Computed values

When Cr₃Ni₅ intermetallic in Cmmm, no. 65 is calculated with DFT-r2SCAN, the unscreened free-electron (Drude) plasma energy is 3.62 eV, the lowest unscreened intraband plasma energy over electric-field directions is 3.32 eV, the lowest-energy plasmon is 11.09 eV, the α_s (opaque sample) is 36 %, the T_vis of a 10 nm film is 13 % and the width of the hyperbolic region is 0.00 eV.
We ran DFT-r2SCAN on Ca₂Au₁₂Zn₅ intermetallic in R-3m, no. 166 and found that its unscreened free-electron (Drude) plasma energy is 5.23 eV, its lowest unscreened intraband plasma energy over electric-field directions is 4.96 eV, its −ε_1/ε_2 at 633 nm is 1.8, its α_s (opaque sample) is 22 %, its T_vis of a 10 nm film is 38 % and its width of the hyperbolic region is 0.00 eV.
We ran DFT-r2SCAN on SrTaNbIr₂ intermetallic in I-4m2, no. 119 and found that its unscreened free-electron (Drude) plasma energy is 3.74 eV, its lowest unscreened intraband plasma energy over electric-field directions is 2.91 eV, its lowest-energy plasmon is 14.27 eV, its α_s (opaque sample) is 51 %, its T_vis of a 10 nm film is 32 % and its width of the hyperbolic region is 0.00 eV.
When Ru₂PdZn₉ intermetallic in P4/mmm, no. 123 is calculated with DFT-r2SCAN, the unscreened free-electron (Drude) plasma energy is 4.16 eV, the lowest unscreened intraband plasma energy over electric-field directions is 3.83 eV, the lowest-energy plasmon is 14.75 eV, the −ε_1/ε_2 at 633 nm is 0.19, the α_s (opaque sample) is 41 % and the T_vis of a 10 nm film is 33 %.
When SrRh₃Si₂ (strontium rhodium silicide) in Imma, no. 74 is calculated with DFT-r2SCAN, the unscreened free-electron (Drude) plasma energy is 4.14 eV, the lowest unscreened intraband plasma energy over electric-field directions is 2.11 eV, the lowest-energy plasmon is 16.91 eV, the −ε_1/ε_2 at 633 nm is 0.02, the α_s (opaque sample) is 45 % and the T_vis of a 10 nm film is 29 %.
When SrLa5Ag6 in Cmmm is calculated with DFT-r2SCAN, the unscreened free-electron (Drude) plasma energy is 3.87 eV, the lowest unscreened intraband plasma energy over electric-field directions is 3.41 eV, the lowest-energy plasmon is 10.65 eV, the −ε_1/ε_2 at 633 nm is 0.15, the α_s (opaque sample) is 41 % and the T_vis of a 10 nm film is 38 %.
When ScCo2Si2 in I4/mmm is calculated with DFT-r2SCAN, the unscreened free-electron (Drude) plasma energy is 4.13 eV, the lowest unscreened intraband plasma energy over electric-field directions is 3.53 eV, the lowest-energy plasmon is 19.14 eV, the −ε_1/ε_2 at 633 nm is 0.29, the α_s (opaque sample) is 45 % and the T_vis of a 10 nm film is 40 %.
When VNi2P2 in P-3m1 is calculated with DFT-r2SCAN, the unscreened free-electron (Drude) plasma energy is 3.52 eV, the lowest-energy plasmon is 8.80 eV, the α_s (opaque sample) is 44 %, the T_vis of a 10 nm film is 27 % and the mean imaginary part of the interband dielectric function from 800 to 2500 nm is 30.
When LaRhAu₂ intermetallic in C2/c, no. 15 is calculated with DFT-r2SCAN, the unscreened free-electron (Drude) plasma energy is 3.14 eV, the lowest unscreened intraband plasma energy over electric-field directions is 2.73 eV, the lowest-energy plasmon is 11.43 eV, the α_s (opaque sample) is 47 %, the T_vis of a 10 nm film is 26 % and the width of the hyperbolic region is 0.00 eV.
We ran DFT-r2SCAN on La₂MgIr₂ intermetallic in C2/c, no. 15 and found that its unscreened free-electron (Drude) plasma energy is 2.28 eV, its lowest unscreened intraband plasma energy over electric-field directions is 1.90 eV, its lowest-energy plasmon is 11.43 eV, its α_s (opaque sample) is 47 %, its T_vis of a 10 nm film is 25 % and its width of the hyperbolic region is 0.00 eV.
We ran DFT-r2SCAN on GaAlSn intermetallic in P2₁/m, no. 11 and found that its unscreened free-electron (Drude) plasma energy is 9.07 eV, its lowest unscreened intraband plasma energy over electric-field directions is 7.70 eV, its lowest-energy plasmon is 14.11 eV, its −ε_1/ε_2 at 633 nm is 1.6, its α_s (opaque sample) is 12 % and its T_vis of a 10 nm film is 10 %.
We ran DFT-r2SCAN on VFeNiSi (vanadium iron nickel silicide) in F-43m, no. 216 and found that its unscreened free-electron (Drude) plasma energy is 3.44 eV, its lowest unscreened intraband plasma energy over electric-field directions is 3.35 eV, its lowest-energy plasmon is 20.81 eV, its α_s (opaque sample) is 47 %, its T_vis of a 10 nm film is 20 % and its mean imaginary part of the interband dielectric function from 800 to 2500 nm is 29.